First-principles data

- niobium rhenium silicide NbReSi (P-62m, hexagonal), (10-10) surface, film 17.9 angstroms in thickness: DFT-r2SCAN work function φ 4.50 eV
- ZrMo2 (I41/amd), under -0.8% of biaxial strain in the (001) plane: rev-vdW-DF2 average DOS within approximately ±0.4 eV of the Fermi level 0.625 states/eV per atom
- hafnium titanium silicide HfTiSi2 (Pmn2_1, orthorhombic), (100) surface, film 3.7 angstroms in thickness: DFT-r2SCAN (remark: doubtful: it includes the strain energy of another functional's geometry) surface energy 2.03 J/m2
- As1 Hg3 I1 S1 Se3 (P6_3mc, hexagonal): HSE06@PBE calculated minimum direct energy gap 2.151 eV